First-principles data

Q: What does PBEsol on HSE06 geometries give for the complex formed by As on the Si site and vanadium on the Si site in 4H-silicon carbide (4H polytype, charge +1, spin 1/2, on the hexagonal site of Si and the quasi-cubic site of Si, about Cs symmetry, nucleus: Si with 4 C at 1.87 to 1.90 Å, 3.04 Å from the atom with the most spin)?
A: The integrated spin magnetization in the atom's Voronoi volume is 0.014 electrons.

Task: estimate the r2SCAN on HSE06 geometries result for the complex formed by Ta on the Hf site and an interstitial H atom (Ta_Hf–Hᵢ) in monoclinic hafnium oxide in P2₁/c (charge +1, spin 1/2, about C1 symmetry, nucleus: O with 1 Ta at 2.15 Å and 3 Hf at 2.16 to 2.25 Å, 2.15 Å from the atom with the most spin) (remark: this charge is never the stable one).
Answer: electric quadrupole interaction constant eQV_zz/h of O-17 0.98 MHz and integrated spin magnetization in the atom's Voronoi volume 0.029 electrons